{"compound": "V5Ir2Pt4", "space_group": "Pbam", "method": "r2SCAN", "mean Bader basin volume (V) [Å³]": 9.4, "mean Bader basin volume (Ir) [Å³]": 17.6, "mean Bader basin volume (Pt) [Å³]": 19.0}
{"compound": "Cs3KTh2Se6", "space_group": "C2/m", "method": "r2SCAN+rVV10", "mean Bader basin volume (Cs) [Å³]": 39.5, "mean Bader basin volume (K) [Å³]": 21.6, "mean Bader basin volume (Th) [Å³]": 22.9, "mean Bader basin volume (Se) [Å³]": 41.1}
{"compound": "monoclinic Ca₂RhIrO₆", "space_group": "#12", "method": "r2SCAN", "mean Bader basin volume (Ca) [Å³]": 10.7, "mean Bader basin volume (Rh) [Å³]": 11.3, "mean Bader basin volume (Ir) [Å³]": 12.0, "mean Bader basin volume (O) [Å³]": 11.2}
{"compound": "monoclinic La₂OS₂", "space_group": "#14", "method": "r2SCAN", "mean Bader basin volume (La) [Å³]": 20.3, "mean Bader basin volume (O) [Å³]": 13.7, "mean Bader basin volume (S) [Å³]": 29.8}
{"compound": "triclinic SrGaS₃", "space_group": "#2", "method": "r2SCAN", "mean Bader basin volume (Sr) [Å³]": 19.8, "mean Bader basin volume (Ga) [Å³]": 12.3, "mean Bader basin volume (S) [Å³]": 29.3}
{"compound": "La6AgIn2", "space_group": "P-62m", "method": "r2SCAN", "mean Bader basin volume (La) [Å³]": 30.6, "mean Bader basin volume (Ag) [Å³]": 32.9, "mean Bader basin volume (In) [Å³]": 39.2}
{"compound": "Sc2ZrGa4", "space_group": "Immm", "method": "r2SCAN", "mean Bader basin volume (Sc) [Å³]": 12.6, "mean Bader basin volume (Zr) [Å³]": 16.6, "mean Bader basin volume (Ga) [Å³]": 22.6}
{"compound": "SbAt3Br2Cl6", "space_group": "P-1", "method": "r2SCAN+rVV10", "mean Bader basin volume (Sb) [Å³]": 12.4, "mean Bader basin volume (At) [Å³]": 41.5, "mean Bader basin volume (Br) [Å³]": 35.6, "mean Bader basin volume (Cl) [Å³]": 31.3}